Calculated properties

When Pt3Sn(111) on GeO2(101) (rutile structure) is calculated with r²SCAN+rVV10, the interfacial distance is 1.93 angstrom. When P4₂/mnm TaO₂ (100) on a Cmcm Ta₃N₅ (110) substrate is calculated with r²SCAN+rVV10, the shortest interfacial contact distance is 2.00 angstrom and the interface dipole Δ is 1.07 eV. We ran r2SCAN on AlSb (110) with a Ti₂Pd overlayer and found that its γ_int is 0.38 J m⁻². We ran r²SCAN with hybrid band edges on the Sr₀.₈Al₀.₂O₀.₈N₀.₂/4H-SiC interface (remark: a learned potential made the glass; this method failed a lab check: barrier for electrons) and found that its electron injection barrier is -0.573 eV. We ran r²SCAN+rVV10 with HSE06 band edges on ML α-In₂Se₃ (octahedral In down) in contact with RhTe₂ (remark: this method failed a lab check: a barrier's change between two contacts, against spectra) and found that its n-SBH is -0.101 eV and its p-SBH is 1.639 eV. We ran r2SCAN on the crystalline Nb₃Al–HfO₂ interface, interfacial oxygen 7 nm⁻² (remark: a learned potential made the glass) and found that its workfunction of the detached gate metal is 4.953 eV and its W_sep (unrelaxed) is 3.200 J m⁻². When the P6₃/m Ca₅P₃O₁₂F (0001)/P3̄m1 SrMg₂N₂ (0001) heterojunction is calculated with r²SCAN+rVV10 with HSE06 band edges, the ΔEv (Ca₅P₃O₁₂F relative to SrMg₂N₂) is -4.04 eV and the ΔEc (Ca₅P₃O₁₂F relative to SrMg₂N₂) is 0.56 eV. When c-BN (110) with a ZrSi₂ overlayer is calculated with r2SCAN, the γ_int is 2.61 J m⁻². We ran r²SCAN+rVV10 with HSE06 band edges on monolayer GaTe on Ir(100) (remark: this method failed a lab check: a barrier's change between two contacts, against spectra) and found that its n-SBH is 0.904 eV and its p-SBH is 1.218 eV. When the Pt (001)–TiO2-terminated BaTiO₃ (001) (cubic perovskite structure) interface is calculated with r²SCAN+rVV10, the interfacial distance is 2.10 angstrom. We ran r²SCAN+rVV10 on P6422 TaSi2(10-10) on P21/m HfSe3(001) (remark: this method failed a lab check: work of separation) and found that its ideal work of separation (W_sep) is 1.70 J m⁻². We ran r²SCAN+rVV10 on the Rh (111)–NaCl (110) (rock salt structure) interface (remark: this method failed a lab check: a work of adhesion's change between two substrates) and found that its separation work is 0.67 J m⁻², its min(W_sep, 2γ_metal) is 0.67 J m⁻² and its equilibrium contact angle is 138 °.